Within HISS, Y on Al's site next to a vacancy of Al in wurtzite AlN (P63mc) (net spin 1 μB at charge -2 and 0 μB at charge -3, in a metastable form at charge -3) is found to have a ΔQ (-2/-3) of 2.25 amu^½ Å and a largest atomic displacement between the -2 and -3 charge states of 0.32 Å.
A nickel-on-hafnium substitution (Ni_Hf) in monoclinic HfO2 (spin-polarized, total moment 1 μB at charge state +1 and 2 μB at charge state 0) was studied in r2SCAN (remark: the same atoms are lower as another defect; the spin is unsure), where its ΔQ (+1/0) equals 1.94 amu^½ Å and its largest atomic displacement between the +1 and 0 charge states equals 0.19 Å.
A substitutional zinc atom (Zn_Si) in diamond cubic Si (spin-polarized, total moment 1 μB at charge state -1 and 0 μB at charge state -2) was studied in HISS (remark: this level is far from its measurements), where its ΔQ (-1/-2) equals 1.52 amu^½ Å and its largest atomic displacement between the -1 and -2 charge states equals 0.12 Å.
A fluorine-on-nitrogen substitution (F_N) in wurtzite GaN (spin-polarized, total moment 0 μB at charge state +2 and 1 μB at charge state +1) was studied in r2SCAN (remark: one charge is never the lowest (negative U)), where its ΔQ (+2/+1) equals 3.25 amu^½ Å and its largest atomic displacement between the +2 and +1 charge states equals 0.63 Å.
A bismuth-on-silicon substitution (Bi_Si) in β-Si3N4 (P63/m) (spin magnetic moments of 1 and 0 μB in charge states 0 and -1, respectively, metastable in charge state -1) was studied in DD-r2SCAN (remark: one charge is never the lowest (negative U)), where its ΔQ (0/-1) equals 3.96 amu^½ Å and its largest atomic displacement between the 0 and -1 charge states equals 0.27 Å.
Within HSE06, interstitial H atom in the vicinity of the a-HfO2/a-In3GaZn2O8 interface (6.3 Å deep in the amorphous In3GaZn2O8 measured from interface #1, number of bonds: 1 to O for charge +1 e, 2 to In for charge -1 e) (remark: one site in one model; one charge is only metastable; the glass itself may hold the carrier; its depth differs with its charge; this method missed its lab check; includes rebonding) is found to have a ΔQ (+1/-1) of 17.8 amu^½ Å.
A nitrogen-on-oxygen substitution (N_O) in wurtzite ZnO (P63mc) (spin-polarized, total moment 2 μB at charge state +1 and 1 μB at charge state 0) was studied in DD-r2SCAN (remark: one charge is never the lowest (negative U)), where its ΔQ (+1/0) equals 3.13 amu^½ Å and its largest atomic displacement between the +1 and 0 charge states equals 0.21 Å.
Li on Zn's site in InGaZnO4 (P2/m) (with its cations ordered, net spin 2 μB at charge +1 and 1 μB at charge 0) was studied in HSE06, where its ΔQ (+1/0) equals 2.71 amu^½ Å and its largest atomic displacement between the +1 and 0 charge states equals 0.15 Å.